Computed values

formula, space group, system, theory, result
Zr₂WAl, P4/mmm, lattice parameters set to Ti₂WAl values, optPBE-vdW, elastic stiffness coefficient c13 187.0 GPa; elastic stiffness coefficient c33 294.2 GPa; elastic stiffness coefficient c44 96.16 GPa; Hill-averaged Poisson ratio 0.346; aggregate compressional wave velocity VP 5.829 km s⁻¹; transverse elastic wave velocity in the polycrystal 2.827 km s⁻¹
TiGaF₆, R3̄, -, PBEsol, elastic stiffness coefficient c13 26.11 GPa; elastic stiffness coefficient c33 104.6 GPa; elastic stiffness coefficient c44 46.27 GPa; maximum local spin moment 0.758 Bohr magnetons; Hill-averaged Poisson ratio 0.107; aggregate compressional wave velocity VP 4.259 km s⁻¹
SmPt₂Zn₂, P4/mmm, -, r2SCAN, elastic stiffness coefficient c13 94.32 GPa; elastic stiffness coefficient c33 235.0 GPa; elastic stiffness coefficient c44 38.10 GPa; maximum local spin moment 5.567 Bohr magnetons; Hill-averaged Poisson ratio 0.348; aggregate compressional wave velocity VP 3.713 km s⁻¹
Ga₄Al₂As₃P₃, P3m1, -, r2SCAN, elastic stiffness coefficient c13 37.59 GPa; elastic stiffness coefficient c33 169.0 GPa; elastic stiffness coefficient c44 44.71 GPa; Hill-averaged Poisson ratio 0.241; HV (empirical estimate) 7.691 GPa; aggregate compressional wave velocity VP 5.973 km s⁻¹
MgSc₂Ir, P4/mmm, -, r2SCAN, elastic stiffness coefficient c13 60.12 GPa; elastic stiffness coefficient c33 73.70 GPa; elastic stiffness coefficient c44 57.02 GPa; Hill-averaged Poisson ratio 0.281; aggregate compressional wave velocity VP 4.423 km s⁻¹; transverse elastic wave velocity in the polycrystal 2.442 km s⁻¹
Cd₃S₂Se, R3m, -, PBEsol, elastic stiffness coefficient c13 41.86 GPa; elastic stiffness coefficient c33 91.08 GPa; elastic stiffness coefficient c44 14.15 GPa; Hill-averaged Poisson ratio 0.369; aggregate compressional wave velocity VP 3.935 km s⁻¹; transverse elastic wave velocity in the polycrystal 1.791 km s⁻¹
GaAl4Sb2As3, I-4m2, -, SG4, elastic stiffness coefficient c13 49.70 GPa; elastic stiffness coefficient c33 91.44 GPa; elastic stiffness coefficient c44 42.86 GPa; Hill-averaged Poisson ratio 0.279; HV (empirical estimate) 5.092 GPa; aggregate compressional wave velocity VP 5.064 km s⁻¹
MnCrP2, P63/mmc, -, PBEsol, elastic stiffness coefficient c13 151.8 GPa; elastic stiffness coefficient c33 381.5 GPa; elastic stiffness coefficient c44 201.3 GPa; maximum local spin moment 1.261 Bohr magnetons; Hill-averaged Poisson ratio 0.235; aggregate compressional wave velocity VP 7.575 km s⁻¹
BaIn2O4, I4/mmm, -, rev-vdW-DF2, elastic stiffness coefficient c13 78.62 GPa; elastic stiffness coefficient c33 251.4 GPa; elastic stiffness coefficient c44 39.22 GPa; Hill-averaged Poisson ratio 0.307; aggregate compressional wave velocity VP 4.986 km s⁻¹; transverse elastic wave velocity in the polycrystal 2.629 km s⁻¹
Ta4Fe2NiPtSn4, I-4, -, PBEsol, elastic stiffness coefficient c13 117.3 GPa; elastic stiffness coefficient c33 303.2 GPa; elastic stiffness coefficient c44 78.76 GPa; Hill-averaged Poisson ratio 0.300; aggregate compressional wave velocity VP 4.886 km s⁻¹; transverse elastic wave velocity in the polycrystal 2.614 km s⁻¹
L10 VIr, P4/mmm, -, HSE06, elastic stiffness coefficient c13 213.4 GPa; elastic stiffness coefficient c33 513.1 GPa; elastic stiffness coefficient c44 153.6 GPa; Hill-averaged Poisson ratio 0.314; aggregate compressional wave velocity VP 5.726 km s⁻¹; transverse elastic wave velocity in the polycrystal 2.981 km s⁻¹
Pb₂GeBr₆, R3̄m, -, r²SCAN+rVV10, elastic stiffness coefficient c13 10.85 GPa; elastic stiffness coefficient c33 20.35 GPa; elastic stiffness coefficient c44 7.01 GPa; Hill-averaged Poisson ratio 0.294
SrPdBr₆, R3̄, -, PBEsol, elastic stiffness coefficient c13 20.98 GPa; elastic stiffness coefficient c33 41.47 GPa; elastic stiffness coefficient c44 10.47 GPa; Hill-averaged Poisson ratio 0.367; aggregate compressional wave velocity VP 2.800 km s⁻¹; transverse elastic wave velocity in the polycrystal 1.283 km s⁻¹
Ti₄CrN₄, I4/m, -, PBEsol, elastic stiffness coefficient c13 94.71 GPa; elastic stiffness coefficient c33 590.1 GPa; elastic stiffness coefficient c44 148.1 GPa; Hill-averaged Poisson ratio 0.220; aggregate compressional wave velocity VP 9.278 km s⁻¹; transverse elastic wave velocity in the polycrystal 5.558 km s⁻¹
La2S2Se, R-3m, -, rev-vdW-DF2, elastic stiffness coefficient c13 14.19 GPa; elastic stiffness coefficient c33 26.32 GPa; elastic stiffness coefficient c44 2.27 GPa; Hill-averaged Poisson ratio 0.357
Na₄CdAs₂, R3̄m, -, PBEsol, elastic stiffness coefficient c13 9.57 GPa; elastic stiffness coefficient c33 54.39 GPa; elastic stiffness coefficient c44 5.69 GPa; Hill-averaged Poisson ratio 0.287; aggregate compressional wave velocity VP 3.487 km s⁻¹; transverse elastic wave velocity in the polycrystal 1.906 km s⁻¹
Cr3AlN2, P63/mmc, -, r2SCAN, elastic stiffness coefficient c13 87.31 GPa; elastic stiffness coefficient c33 368.1 GPa; elastic stiffness coefficient c44 123.2 GPa; maximum local spin moment 2.540 Bohr magnetons; Hill-averaged Poisson ratio 0.207; aggregate compressional wave velocity VP 8.100 km s⁻¹
magnesium germanium nitride (MgGeN₂), R3̄m, -, PBEsol, elastic stiffness coefficient c13 53.67 GPa; elastic stiffness coefficient c33 433.2 GPa; elastic stiffness coefficient c44 131.2 GPa; Hill-averaged Poisson ratio 0.193; aggregate compressional wave velocity VP 8.556 km s⁻¹; transverse elastic wave velocity in the polycrystal 5.280 km s⁻¹
IrPd2, I4/mmm, -, r2SCAN, elastic stiffness coefficient c13 193.2 GPa; elastic stiffness coefficient c33 306.1 GPa; elastic stiffness coefficient c44 107.5 GPa; Hill-averaged Poisson ratio 0.332; aggregate compressional wave velocity VP 4.841 km s⁻¹; transverse elastic wave velocity in the polycrystal 2.426 km s⁻¹
Ac₂SeH₄, R3̄m, -, r2SCAN, elastic stiffness coefficient c13 27.87 GPa; elastic stiffness coefficient c33 120.6 GPa; elastic stiffness coefficient c44 29.50 GPa; Hill-averaged Poisson ratio 0.242; aggregate compressional wave velocity VP 4.012 km s⁻¹; transverse elastic wave velocity in the polycrystal 2.340 km s⁻¹
Zn₂CdHgSe₄, I4̄2m, -, PBEsol, elastic stiffness coefficient c13 50.59 GPa; elastic stiffness coefficient c33 77.02 GPa; elastic stiffness coefficient c44 28.86 GPa; Hill-averaged Poisson ratio 0.343; aggregate compressional wave velocity VP 3.704 km s⁻¹; transverse elastic wave velocity in the polycrystal 1.811 km s⁻¹
Ni₂CoAl₄, P4/mmm, -, PBEsol, elastic stiffness coefficient c13 121.7 GPa; elastic stiffness coefficient c33 222.2 GPa; elastic stiffness coefficient c44 93.22 GPa; maximum local spin moment 0.407 Bohr magnetons; Hill-averaged Poisson ratio 0.290; aggregate compressional wave velocity VP 6.849 km s⁻¹
SrY₂Cl₈, P4/mmm, -, r2SCAN, elastic stiffness coefficient c13 14.27 GPa; elastic stiffness coefficient c33 60.25 GPa; elastic stiffness coefficient c44 8.23 GPa; Hill-averaged Poisson ratio 0.313; aggregate compressional wave velocity VP 4.486 km s⁻¹; transverse elastic wave velocity in the polycrystal 2.340 km s⁻¹
Lu₂CCl₂, P3̄m1, lattice parameters set to Sc₂CCl₂ values, r²SCAN+D3(BJ), elastic stiffness coefficient c13 35.38 GPa; elastic stiffness coefficient c33 101.9 GPa; elastic stiffness coefficient c44 23.47 GPa; Hill-averaged Poisson ratio 0.273
HfCr₄Ga₃, P4/mmm, -, PBEsol, elastic stiffness coefficient c13 96.39 GPa; elastic stiffness coefficient c33 180.9 GPa; elastic stiffness coefficient c44 98.75 GPa; maximum local spin moment 2.513 Bohr magnetons; Hill-averaged Poisson ratio 0.280; aggregate compressional wave velocity VP 5.097 km s⁻¹
CV₂, P3̄m1, -, r2SCAN, elastic stiffness coefficient c13 107.8 GPa; elastic stiffness coefficient c33 484.4 GPa; elastic stiffness coefficient c44 75.54 GPa; Hill-averaged Poisson ratio 0.289; aggregate compressional wave velocity VP 8.194 km s⁻¹; transverse elastic wave velocity in the polycrystal 4.461 km s⁻¹
ordered Al₀.₂Sc₀.₈N, I4/m, -, r2SCAN, elastic stiffness coefficient c13 121.0 GPa; elastic stiffness coefficient c33 400.0 GPa; elastic stiffness coefficient c44 184.8 GPa; Hill-averaged Poisson ratio 0.200; aggregate compressional wave velocity VP 10.17 km s⁻¹; transverse elastic wave velocity in the polycrystal 6.227 km s⁻¹
Ta₂Re, I4/mmm, -, HSE06, elastic stiffness coefficient c13 166.6 GPa; elastic stiffness coefficient c33 435.2 GPa; elastic stiffness coefficient c44 144.6 GPa; Hill-averaged Poisson ratio 0.266; aggregate compressional wave velocity VP 5.085 km s⁻¹; transverse elastic wave velocity in the polycrystal 2.872 km s⁻¹
LuSb₂O₄Cl, P4/mmm, -, r2SCAN, elastic stiffness coefficient c13 35.12 GPa; elastic stiffness coefficient c33 101.5 GPa; elastic stiffness coefficient c44 28.57 GPa; Hill-averaged Poisson ratio 0.267; aggregate compressional wave velocity VP 4.666 km s⁻¹; transverse elastic wave velocity in the polycrystal 2.632 km s⁻¹
LaHI₂, R3m, -, r²SCAN+D3(BJ), elastic stiffness coefficient c13 6.29 GPa; elastic stiffness coefficient c33 26.91 GPa; elastic stiffness coefficient c44 6.29 GPa; Hill-averaged Poisson ratio 0.240
In₄GeP₂Te, I4̄2m, -, r2SCAN, elastic stiffness coefficient c13 41.71 GPa; elastic stiffness coefficient c33 79.14 GPa; elastic stiffness coefficient c44 33.80 GPa; Hill-averaged Poisson ratio 0.289; aggregate compressional wave velocity VP 4.162 km s⁻¹; transverse elastic wave velocity in the polycrystal 2.268 km s⁻¹
LaVS₄, I4₁/a, -, optPBE-vdW, elastic stiffness coefficient c13 48.31 GPa; elastic stiffness coefficient c33 80.68 GPa; elastic stiffness coefficient c44 18.52 GPa; Hill-averaged Poisson ratio 0.376; aggregate compressional wave velocity VP 4.754 km s⁻¹; transverse elastic wave velocity in the polycrystal 2.117 km s⁻¹